HISS run on Cs2 Se4 Tl1 V1 (100) (space group #121), 12.7-Å-thick slab finished: ionization potential (IP) = 5.9 eV
HISS run on half-Heusler VRuSb (space group F-43m), (110) surface, 10.6 Å film finished: ionization potential (IP) = 4.7 eV
DFT (LDA) run on Pb5 Se6 Sn1 (space group #38), freestanding sheet, 2L (remark: doubtful) finished: ionization potential (IP) = 4.4 eV
PBEsol+D3(BJ) run on Na1 Rb1 Se1 (100) (space group #129), 4.8-Å-thick slab finished: ionization potential (IP) = 2.8 eV
hybrid DFT (HSE06) run on Cu1 K2 O2, film with its surfaces parallel to the (110) planes, about 11 Å thick, orientation given in the ordered crystal's axes, with cobalt in place of the outermost copper finished: ionization potential (IP) = 4.9 eV
WC run on Ge5 Si1 (100) (space group #11), H-terminated 13.8 Å slab finished: ionization potential (IP) = 4.4 eV
TM run on Ga4 S1 Se1 Te2, Vac_Ga⁰ center (site 5 of 8) in a sheet, 32-atom host supercell (remark: doubtful) finished: ionization potential (IP) = 5.3 eV
BEEF-vdW run on Cl1 O3 Sc1 Sr2 (100) (space group #129), 10.2-Å-thick slab finished: ionization potential (IP) = 4.7 eV
mBEEF run on As1 Mg1 P1 Si1, film with its surfaces parallel to the (010) planes, ~8 Å thick ({110} of the parent tetragonal lattice) finished: ionization potential (IP) = 5.6 eV
r2SCAN+rVV10 run on Mg1 Pb4 S2 Se3 (11-20) (space group #160), 8.3-Å-thick slab (remark: doubtful: the cells may differ in a second way, such as a distortion that only some of them made, so their differences needn't come from the stated change) finished: ionization potential (IP) = 5.0 eV
HISS run on Pt4 S3 Se5, freestanding sheet (remark: doubtful) finished: ionization potential (IP) = 6.4 eV
DFT (PBEsol) run on Br4 K2 Sn1 (001) (space group #12), 15.7-Å-thick slab finished: ionization potential (IP) = 5.1 eV
DFT (r2SCAN) run on HfS (space group I41md), (110) surface, 11.9 Å film finished: ionization potential (IP) = 2.8 eV
WC run on Sn2 Te5 (010) (space group #12), 10.7-Å-thick slab finished: ionization potential (IP) = 4.5 eV
DFT (PBEsol) run on Al1 As3 Ga5 N3 (10-10) (space group #157), 5.3-Å-thick slab finished: ionization potential (IP) = 5.1 eV
r2SCAN+rVV10 run on O1 S2 Y2 (001) (space group #14), 13.4-Å-thick slab finished: ionization potential (IP) = 6.3 eV
DFT (PBEsol) run on Hf1 S4 W1 (100) (space group #4), 11.3-Å-thick slab finished: ionization potential (IP) = 4.9 eV
DFT (LDA) run on C1 Cd1 N2 (110) (space group #122), 6.9-Å-thick slab finished: ionization potential (IP) = 6.3 eV
hybrid DFT (HSE06) run on Sc2 Se1 Si1 (11-20) (space group #166), 3.8-Å-thick slab finished: ionization potential (IP) = 4.7 eV
SCAN run on Au1 Li1 S2 (100) (space group #12), 6.7-Å-thick slab finished: ionization potential (IP) = 6.3 eV
HISS run on Zn5S4Te (space group I-4), (100) surface, 13.0 Å film finished: ionization potential (IP) = 6.6 eV
hybrid DFT (HSE06) run on wurtzite CdO (10-10) (space group #186), 12.6-Å-thick slab finished: ionization potential (IP) = 6.1 eV
DFT (LDA) run on BaSn2Te3 (space group Pmc21), (110) surface, 4.1 Å film finished: ionization potential (IP) = 4.7 eV
hybrid DFT (HSE06) run on Cd2 Se1 Te1 (110) (space group #122), 6.7-Å-thick slab finished: ionization potential (IP) = 5.9 eV
DFT (PBEsol) run on Br5 In1 K4 (001) (space group #87), 6.5-Å-thick slab finished: ionization potential (IP) = 5.0 eV
BEEF-vdW run on Hf2Pt2S3Se5, Te substituting for S (site 1 of 3) in a sheet, 1 in 9 finished: ionization potential (IP) = 5.9 eV
DFT (LDA) run on Mg1 Se3 Te1 Zn3 (11-20) (space group #160), 10.3-Å-thick slab finished: ionization potential (IP) = 5.6 eV
hybrid DFT (HSE06) run on WSe2, sheet finished: ionization potential (IP) = 5.4 eV
HLE16 run on RbSnCl2I (space group P-1), (110) surface, 13.8 Å film finished: ionization potential (IP) = 7.5 eV
DFT (PBEsol) run on InGaAs2 (space group P-4m2), (100) surface, 6.2 Å film finished: ionization potential (IP) = 4.9 eV
r2SCAN+D3(BJ) run on Cl3 Li1 Zn1 (space group #36), freestanding sheet, number of layers: 1 finished: ionization potential (IP) = 8.2 eV
SCAN+rVV10 run on As1 Co1 Te1 (001) (space group #198), 5.9-Å-thick slab finished: ionization potential (IP) = 5.0 eV